Simulation summary

| compound | space group | system | theory | remark | result |
|---|---|---|---|---|---|
| ScAl7N8 | Cm | interstitial Ta, an ordered alloy, with the pure elements as reservoirs | HSE | a lower state may be missing; not converged with the cell's size; a hybrid suits this metal reservoir poorly; not checked against measurements | formation energy (charge 0, Fermi level at VBM) 9.00 eV |
| BiSbTe3 | P2/m | Mg on Bi's site, an ordered alloy, in the growth that favours it most, with chemical potentials relative to the elements of -1.96 eV for Mg and -0.54 eV for Bi | r²SCAN+rVV10 with HSE06 band edges + a hydrogenic model with r²SCAN's band mass | an unsure finite-size correction; not checked against measurements | formation energy (charge 0, Fermi level at VBM) 0.34 eV |
| ferroelectric LiNbO3 | R3c | vanadium-on-niobium substitution, in the growth that favours it most, with chemical potentials relative to the elements of -6.32 eV for V and -7.45 eV for Nb | r²SCAN with HSE06 band edges | not checked against measurements | formation energy (charge -3, Fermi level at VBM) 12.23 eV; defect formation energy with E_F halfway between the VBM and CBM 0.56 eV |
| rhombohedral Bi2Te3 | - | nickel interstitial (Ni_i), in the growth that favours it most, with chemical potentials relative to the elements of -0.04 eV for Ni | r²SCAN+rVV10 with HSE06 band edges | a lower state may be missing; not checked against measurements | formation energy (charge +2, Fermi level at VBM) 0.30 eV; formation energy (charge +1, Fermi level at VBM) 0.51 eV; formation energy (charge 0, Fermi level at VBM) 0.96 eV; defect formation energy with E_F halfway between the VBM and CBM 0.93 eV |
| MgZn3Se4 | P-43m | interstitial Cr, an ordered alloy, in the growth that favours it most, with chemical potentials relative to the elements of 0 eV for Cr | r²SCAN with HSE06 band edges | a lower state may be missing; not checked against measurements | formation energy (charge +2, Fermi level at VBM) -0.62 eV; formation energy (charge +1, Fermi level at VBM) 0.16 eV; defect formation energy with E_F halfway between the VBM and CBM 1.48 eV |
| zinc-blende AlP | F-43m | interstitial Ar, in the growth that favours it most, with chemical potentials relative to the elements of 0 eV for Ar | r²SCAN with HSE06 band edges | a lower state may be missing; not checked against measurements | formation energy (charge 0, Fermi level at VBM) 5.52 eV; defect formation energy with E_F halfway between the VBM and CBM 5.52 eV |
| ordered AlSb0.125As0.875 | F-43m | tantalum-on-aluminum substitution (Ta_Al), an ordered alloy, on the 16e site with 4 As neighbours at a mean 2.48 Å, in the growth that favours it most, with chemical potentials relative to the elements of -0.38 eV for Ta and -0.37 eV for Al | r²SCAN with HSE06 band edges | not checked against measurements | formation energy (charge +2, Fermi level at VBM) 1.61 eV; formation energy (charge +1, Fermi level at VBM) 1.91 eV; formation energy (charge 0, Fermi level at VBM) 2.68 eV; defect formation energy with E_F halfway between the VBM and CBM 2.68 eV |
| ordered Hf0.5Zr0.5O2 | Cmmm | cobalt-on-hafnium substitution (Co_Hf), in the growth that favours it most, with chemical potentials relative to the elements of -1.77 eV for Co and -9.21 eV for Hf | r²SCAN with HSE06 band edges | the host itself is unstable; the chemical potentials are unsure; not checked against measurements | formation energy (charge +2, Fermi level at VBM) 1.05 eV; formation energy (charge +1, Fermi level at VBM) 1.72 eV; formation energy (charge 0, Fermi level at VBM) 2.47 eV; formation energy (charge -1, Fermi level at VBM) 3.81 eV; formation energy (charge -2, Fermi level at VBM) 5.89 eV; formation energy (charge -3, Fermi level at VBM) 10.60 eV |